Calculated properties

Task: estimate the rev-vdW-DF2 result for Al(CH₃)₃Cl(ads) → Al(CH₃)₃(ads) + Cl(ads) on the Rh(100) surface (remark: further bonds break past the saddle).
Answer: Al–Cl distance in the transition state, breaking bond 2.92 Å, magnitude of the imaginary vibrational wavenumber at the saddle point, slab kept rigid 41 cm^-1, total net Bader charge of the adsorbed species in the TS geometry -0.43 e and change in forward activation energy on including zero-point energy -0.07 eV

Q: What does rev-vdW-DF2 give for the reaction Al(CH2CHCH2)Cl2* → Al(CH2CHCH2)Cl* + Cl* on Al-terminated Ni2Al3(10-11)?
A: The Al–Cl distance in the transition state, breaking bond is 2.92 Å, the magnitude of the imaginary vibrational wavenumber at the saddle point, slab kept rigid is 71 cm^-1, the total net Bader charge of the adsorbed species in the TS geometry is -2.62 e and the change in forward activation energy on including zero-point energy is -0.01 eV.

Task: estimate the rev-vdW-DF2 result for the reaction Al(CH3)2Cl* → Al(CH3)2* + Cl* on Al/Sc-terminated Al3Sc(111) precovered with 7.7 Br per nm² (1.16 nm² cell) (remark: the saddle has no imaginary mode on a rigid slab; the saddle is mainly another motion than the bond's breaking).
Answer: Al–Cl distance in the transition state, breaking bond 3.20 Å, total net Bader charge of the adsorbed species in the TS geometry -0.03 e and change in forward activation energy on including zero-point energy 0.02 eV

Q: What does rev-vdW-DF2 give for Al(C₂H₅)₂Cl* → Al(C₂H₅)₂* + Cl* on Al/Cu-terminated η2-CuAl(001) (axes b < c < a)?
A: The Al–Cl distance in the transition state, breaking bond is 5.42 Å, the magnitude of the imaginary vibrational wavenumber at the saddle point, slab kept rigid is 30 cm^-1, the total net Bader charge of the adsorbed species in the TS geometry is -0.63 e and the change in forward activation energy on including zero-point energy is -0.01 eV.

Task: estimate the rev-vdW-DF2 result for the elementary step *Al(CH₃CH(CH₂)CH₃)Cl₂ → *Al(CH₃CH(CH₂)CH₃)Cl + *Cl on RuAl(110) (Al/Ru-terminated).
Answer: Al–Cl distance in the transition state, breaking bond 2.69 Å, magnitude of the imaginary vibrational wavenumber at the saddle point, slab kept rigid 101 cm^-1, total net Bader charge of the adsorbed species in the TS geometry -0.05 e and change in forward activation energy on including zero-point energy -0.01 eV

Q: What does rev-vdW-DF2 give for Al(CH₃)Cl(a) → Al(CH₃)(a) + Cl(a) on the Al-terminated (100) face of NiAl?
A: The Al–Cl distance in the transition state, breaking bond is 2.99 Å, the magnitude of the imaginary vibrational wavenumber at the saddle point, slab kept rigid is 92 cm^-1 and the change in forward activation energy on including zero-point energy is -0.01 eV.